Calculated properties

We ran GGA-PBEsol on a slab model of the (0001) surface of Co2AlGe2 (thickness ≈ 9 Å, indices referred to the ordered cell, Si substituted for the outermost Ge) and found that its density of states within about 0.2 eV of the Fermi level is 0.314 states/eV per atom.

When ordered Bi2S2.5Se0.5 (010) (#12) (4.0 Å thin film) is calculated with SCAN (remark: doubtful: it includes the strain energy of another functional's geometry), the surface energy is 0.21 J/m².

We ran MACE-MPA-0+D3(BJ) (machine-learned potential) on SrSnO3 (#167) and found that its formation energy is -2.51 eV per atom.

We ran r²SCAN on the (11-20) surface of Ta2Nb2CN (P3m1) (6.2 Å film) and found that its density of states within about 0.2 eV of the Fermi level is 0.661 states/eV per atom.

When RuIn3 (100) (#136) (7.0 Å thin film) is calculated with r²SCAN, the mean distance to the nearest neighbour is 2.590 Å, the distance between the film's outermost nuclei is 5.732 Å and the shortest distance between two atoms is 2.351 Å.

We ran GGA-PBEsol on a neutral V vacancy (site 1 of 5) in V12CuGe3 (Pmmm) (32-atom cell, from the pure elements) and found that its formation energy is 2.08 eV.

When the Te_P defect in V5P3 (#193) (1/12 substitution) is calculated with GGA-PBEsol, the density of states within about 0.4 eV of the Fermi level is 0.908 states/eV per atom.

When V substituting for Ni in L10 NiFe (P4/mmm) (12.5% V) is calculated with PBEsol+DMFT, the largest lasting moment of a d shell in the paramagnet is 1.951 μB and the largest instantaneous moment of a d shell is 2.437 μB.

When the (100) surface of Mg2CuInS4 (I-42m) (5.6 Å film) is calculated with HSEsol, the ionization energy is 5.57 eV.

We ran r²SCAN on Mg2Cd2S3Te (11-20) (#160) (6.3 Å thin film) and found that its surface energy is 0.46 J/m².

When the Se_Te^× defect in a sheet of ordered MoSe1.5Te0.5 (supercell size: 36 atoms) is calculated with HSE, the height between the outermost atoms is 3.540 Å, the mean outward shift of the defect site's first shell of neighbours is -0.010 Å and the largest shift of a host atom is 0.065 Å.

When MgCd2Hg2S5 (100) (#119) (8.3 Å thin film) is calculated with GGA-PBEsol, the electron affinity is 4.51 eV.

We ran GGA-PBEsol on SrCa3Rh2Ag2N2 (Fmmm) and found that its bulk modulus is 79 GPa.

When CrCo3 (Pm-3m) is calculated with MEAM (force field), the volume is 11.1 Å³ per atom.

When ordered AgTe0.5S1.5 (010) (#9) (5.7 Å thin film) is calculated with PBEsol+D3, the ionization energy is 5.27 eV.

We ran MACE-MPA-0 (machine-learned potential) on Sc5HfN4 (C2/m) and found that its formation energy is -1.58 eV per atom.

We ran HLE16 on PdTl2F6 (#164) and found that its hole mass (harmonic mean over directions) is 2.445 m_e.

We ran HSE on a substitutional vanadium impurity at the niobium site in rhombohedral KNbO3 (#160) (x_V = 14.3%) and found that its calculated widest gap near the Fermi level is 3.854 eV and its calculated gap between filled and empty levels is 3.854 eV.

We ran r²SCAN+SOC on the Ru_Au^× defect in RuAuZn2 (#123) (supercell size: 32 atoms) and found that its density of states within about 0.4 eV of the Fermi level is 0.594 states/eV per atom.

We ran r²SCAN on BaRhPd2Ga4 (11-20) (#166) (6.4 Å thin film) and found that its surface energy is 0.93 J/m².

When a slab model of the (100) surface of Ti2Pd2Ag (thickness ≈ 15 Å, indices referred to the ordered cell, Ni substituted for the outermost Pd) is calculated with GGA-PBEsol, the mean distance to the nearest neighbour is 2.603 Å, the height between the outermost atoms is 13.17 Å and the distance from a replaced site to the nearest atom of the rest of the film is 2.436 Å.

We ran r²SCAN on Hf2S3 (010) (#12) (5.3 Å thin film) and found that its density of states within about 0.2 eV of the Fermi level is 0.431 states/eV per atom.

We ran HSE on the P_Sb^× defect (site 1 of 4) in In2Al3PSb4 (#44) (supercell size: 50 atoms) and found that its calculated widest gap near the Fermi level is 0.985 eV and its calculated gap between filled and empty levels is 0.985 eV.

We ran optB86b-vdW on FeCoNi3 (Cm) and found that its density of states within about 0.4 eV of the Fermi level is 1.097 states/eV per atom, its spin polarisation near the Fermi level is -60.62 % and its largest spin moment on one atom is 2.654 μB.

In the lab, In2S3 (I41/amd) shows a formation enthalpy of -82.8 kcal/mol (Knudsen mass spectrometry). We ran r²SCAN+D4 on corundum-type In2S3 and found that its formation energy is -0.83 eV per atom.

We ran MS-PBEl on LaOBr (101) (#129) (14.3 Å thin film) and found that its ionization energy is 4.35 eV.

We ran B1WC on ZnP2 (#33) and found that its median energy of the optical transitions is 5.527 eV.

We ran HISS+SOC on YHI2 (#160) and found that its calculated band gap is 3.85 eV.

When the Al_La^× defect in La2Ag3GaAl4 (#115) (supercell size: 30 atoms, reference: pure elements) is calculated with DFT-LDA (remark: doubtful: it includes the strain energy of another functional's geometry), the formation energy is 3.41 eV.

We ran GGA-PBEsol on the (001) surface of Pd6AuIn5 (Immm) (6.8 Å film) and found that its surface energy is 0.98 J/m².

We ran GGA-PBEsol on Au12In3Bi (#38) and found that its density of states within about 0.4 eV of the Fermi level is 0.284 states/eV per atom.

When ordered Cd0.4Zn0.6Se (11-20) (#160) (6.1 Å thin film) is calculated with SOGGA, the ionization energy is 5.62 eV.